| compound | space group | case | functional | conduction band minimum below the vacuum level [eV] |
|---|---|---|---|---|
| monoclinic CuSe$_{2}$O$_{5}$(110) slab | C2/c, no. 15 | top layer O, then Se and 2 O, from the bulk band edges | r2SCAN+rVV10 | 4.23 |
| monoclinic CuMnO$_{2}$(31$\bar{1}$) slab | - | top layer CuMnO$_{2}$, then CuMnO$_{2}$, from the bulk band edges | r2SCAN+U | 3.99 |
| monoclinic Sb$_{2}$S$_{3}$(001) slab | C2/m, no. 12 | top layer S, then S and Sb, from the bulk band edges | r2SCAN+rVV10 | 4.77 |
| tetragonal HfTi$_{2}$Pt$_{4}$Sb$_{4}$(101) slab | I$\bar{4}$2m, no. 121 | top layer a half layer of Sb, then Pt, from the bulk band edges | r²SCAN | 3.86 |